Calculated properties

* rocksalt InAs: PW91 mean density of states in a window of roughly ±0.2 eV centred on E_F 0.566 states/eV per atom, average Fermi velocity 8.333 10⁵ m/s
* Cd (space group Im-3m, No. 229): vdW-DF-cx mean density of states in a window of roughly ±0.2 eV centred on E_F 0.397 states/eV per atom
* PdIr (space group R-3m), +1.2% biaxial strain in the (0001) plane: PW91 (remark: doubtful: the average over energy may be far from the value at the Fermi level itself, and can even change the other way) mean density of states in a window of roughly ±0.2 eV centred on E_F 1.192 states/eV per atom
* WGeSi (space group C2/m, No. 12): r2SCAN (remark: doubtful) mean density of states in a window of roughly ±0.2 eV centred on E_F 0.111 states/eV per atom